DFT results

## diamond cubic silicon (Fd-3m, #227), substitutional Zn (ZnSi), charge -1, spin 1/2, about Cs symmetry, nucleus: Si with 3 Si at 2.34 to 2.35 Å and 1 Zn at 2.50 Å, with the most spin
r2SCAN on HSE06 geometries results
remark: the isotropic part lacks core polarization
A_iso(²⁹Si): -125 MHz
anisotropic ²⁹Si hyperfine constant b (A∥ = a + 2b): -34.3 MHz

## the reaction H2O* + Br* → HBr* + OH* on W(110)
RPBE//rev-vdW-DF2 results
transition-state energy relative to the separately adsorbed reactants: 1.30 eV

## OH-terminated SiO2(101) (α-cristobalite, single silanols, 4.9 OH nm⁻²), etch step (*O)3Si(OCH3) + HCl(g) → (*O)3SiCl + CH3OH(g) (HCl replacing OCH3), periodic slab with a lateral area of 1.63 nm²
transition-state theory on HSE06-D3(BJ)//r2SCAN+rVV10 results
remark: r2SCAN+rVV10 missed its lab check on barriers
log₁₀ of the barrier-crossing rate (s⁻¹ per free site) from the gas phase at 25 °C and 1 Torr: -13.8
log₁₀ of the barrier-crossing rate (s⁻¹ per free site) from the gas phase at 250 °C and 1 Torr: -7.2
log₁₀ of the barrier-crossing rate (s⁻¹ per free site) from the gas phase at 600 °C and 1 Torr: -3.6
log base 10 of the per-second reaction rate constant of the adsorbed species at 25 °C: -11.1
log base 10 of the per-second reaction rate constant of the adsorbed species at 250 °C: -1.2
log base 10 of the per-second reaction rate constant of the adsorbed species at 600 °C: 4.1

## amorphous Si3N4 with 4.3 NH2 and 4.3 NH per nm², reaction WF6 → WF5* + F* at a full inhibitor layer of acetylacetone (enol) (bound by Hacac + NH2* → C5H7O2* + NH3; 3.4 per nm²), less one molecule per cell,, 1.16 nm² cell
HSE06-D3(BJ)//r2SCAN+rVV10 results
remark: not checked against measurements; an unconfirmed saddle; its edge-sharing tetrahedra may be unusually reactive; one patch of a glass that a learned potential made; the slab has a lower form
energy of the transition state with respect to the separated reactants: 1.29 eV
E_a from the adsorbed state: 1.71 eV
transition-state destabilization by the inhibitor (positive if raised), inhibited minus uninhibited surface at their respective best sites: 1.78 eV